Computed values

Task: estimate the PBEsol result for Cs2Sb2SSe3 [P1].
Answer: ΔHf -0.70 eV/atom

Q: What does r2SCAN give for La2PdNiSb2 [P-6m2]?
A: The lattice parameter along the a axis is 4.529 Å, the c-axis length is 8.365 Å, the density is 7.670 g/cm^3 and the mean nearest-neighbour (NN) spacing is 2.855 Å.

Task: estimate the r²SCAN+SOC result for NaPt2Te3 [R-3m].
Answer: electron effective mass 0.26 mₑ

Q: What does PBEsol+D3(BJ) give for TeSe3O8 [Ama2]?
A: The calculated electronic band gap is 3.01 eV.

Task: estimate the LAK result for CsCl-type CoSi [Pm-3m] (remark: doubtful: it includes the strain energy of another functional's geometry).
Answer: total-energy difference E − E_P213 89.67 meV atom⁻¹

Q: What does PET-OMAD-S (machine-learned potential) give for RbGaTe2 [I4/mcm]?
A: The Hill-averaged shear modulus GH is 13.22 GPa, the VRH Young's modulus is 32.45 GPa, the C11 is 34.32 GPa, the C12 is 11.70 GPa, the C13 is 8.71 GPa and the C33 is 53.57 GPa.

Q: What does PET-OMat-S (machine-learned potential) give for WCu2 [I4/mmm]?
A: The atomic volume is 13.3 Å³ per atom.

Task: estimate the rVV10 result for KGaSSe [C2/m].
Answer: ΔHf -0.89 eV/atom

Q: What does LDA give for HfTiSe2Te2 [P2/m]?
A: The electronic density of states near the Fermi level (within about 0.2 eV) is 0.307 states/eV per atom.

Task: estimate the PBEsol result for TaNiB [Cmcm].
Answer: ρ(300 K) 19.8 μΩ-cm

Task: estimate the rVV10 result for Se [C2/m] (under an applied pressure of 4 GPa) (remark: without LO-TO splitting).
Answer: highest optical phonon frequency at Γ 144 cm⁻¹
As measured, Se (trigonal selenium, P3121) at ambient pressure has a highest zone-centre phonon of 237 cm⁻¹ (single crystal, A1, Raman).

Task: estimate the WC result for Ti2Se [P4/nmm] (at the lattice parameters of Zr2Se).
Answer: electronic density of states near the Fermi level (within about 0.2 eV) 0.656 states/eV per atom

Q: What does HSE06+D3(BJ) give for PtS2Cl6 [P-1] (at 4 GPa)?
A: The calculated electronic band gap is 2.99 eV.

Q: What does r2SCAN give for MnPtBr6 [R-3] (remark: not the ground state)?
A: The atomic volume is 26.5 Å³ per atom.

Q: What does PBEsol give for InGeTe2 [R-3m] (biaxially strained by +3% in the (0001) plane, cell otherwise fixed) (remark: without LO-TO splitting)?
A: The highest optical phonon frequency at Γ is 134 cm⁻¹.

Task: estimate the PET-OMAD-S (machine-learned potential) result for ordered W0.5Mo0.5Rh [I4/mmm].
Answer: bulk modulus K 266 GPa